DFT results

Formula, Space group, System, Functional, Workfunction [eV]
(100) BaRh2Zn2 surface, "I4/mmm, No. 139", 6.7 Å film, PBEsol, 3.71